Calculated properties

When Ir(CH2CHCH2)3* → Ir(CH2CHCH2)2(CH2CCH2)* + H* on Ir(211) precovered with 7.7 NH/nm² (supercell area of 1.82 nm²) is calculated with rev-vdW-DF2 (remark: this method missed its lab check on clean surfaces' barriers), the activation barrier from the adsorbed reactant is 0.76 eV, the energy of the transition state relative to the gas-phase reactant is -1.10 eV and the energy of the transition state less that on the clean surface, both relative to the gas is 3.19 eV.

When the reaction Rh(acac)(CO)2* → Rh(acac)(CO)* + CO* on Rh(111) precovered with 7.6 CO per nm² (1.57 nm² cell, acac: acetylacetonate) is calculated with optB88-vdW//rev-vdW-DF2 (remark: the same calculation in rev-vdW-DF2 missed its lab check on clean surfaces' barriers), the activation barrier from the adsorbed reactant is 0.32 eV, the energy of the transition state relative to the gas-phase reactant is -2.23 eV and the energy of the transition state less that on the clean surface, both relative to the gas is 0.80 eV.